Calculations on the TiS2–BiOCl monolayer interface with r²SCAN+rVV10 yield an ideal work of separation (unrelaxed) of 0.220 J m-2, an interfacial separation d_int of 3.23 Å, a work function Φ of the contact of 5.97 eV and a vacuum level (VL) shift due to the added sheet of -0.0686 eV.
Calculations on an In0.25Ga0.75As0.3125P0.6875/Al0.5625In0.4375P heterostructure on GaAs(001) with HSE06 with spin–orbit coupling yield a band offset CBM(In0.4375Al0.5625P) − CBM(In0.25Ga0.75As0.3125P0.6875) of -0.0661 eV, a band offset VBM(In0.25Ga0.75As0.3125P0.6875) − VBM(In0.4375Al0.5625P) of 0.535 eV, a calculated bandgap of In0.25Ga0.75As0.3125P0.6875 of 1.71 eV and a calculated bandgap of Al0.5625In0.4375P of 2.18 eV.
Calculations on a Ga0.8125Al0.1875As/In0.1875Ga0.8125As0.375P0.625 heterostructure on GaAs(001) with HSE06 with spin–orbit coupling yield a band offset CBM(In0.1875Ga0.8125As0.375P0.625) − CBM(Al0.1875Ga0.8125As) of 0.0400 eV, a band offset VBM(Al0.1875Ga0.8125As) − VBM(In0.1875Ga0.8125As0.375P0.625) of 0.115 eV, a calculated bandgap of Ga0.8125Al0.1875As of 1.53 eV and a calculated bandgap of In0.1875Ga0.8125As0.375P0.625 of 1.69 eV.
With r²SCAN, we obtain for Be2TeSe (space group #122) a volume of 19.9 A^3/atom.
With r²SCAN with HSE06 band edges, we obtain for HfSi on amorphous ZrO2 (remark: a learned potential made the glass; doubtful) a p-type barrier height of 4.12 eV.
Calculations on Fd-3m MgAl2O4(110) on P-4m2 Ga2AsP(100) [zincblende (110)] with r²SCAN+rVV10 with HSE06 band edges yield a band offset VBM(MgAl2O4) − VBM(Ga2AsP) of -3.87 eV and a band offset CBM(MgAl2O4) − CBM(Ga2AsP) of 1.64 eV.
With r²SCAN+rVV10, we obtain for a tetragonal BaTiO3(100)/trigonal La2O2S(01-11) stack, coincidence cell 2 a work of separation (WoS) of 1.55 J m-2, a minimum interfacial distance of 1.94 Å and an interfacial dipole of 1.03 eV.
Calculations on a spinel ZnCr2O4(110)/cubic InP(110) stack with r²SCAN+rVV10 yield a work of separation (WoS) of 1.44 J m-2, a minimum interfacial distance of 2.18 Å and an interfacial dipole of 0.401 eV.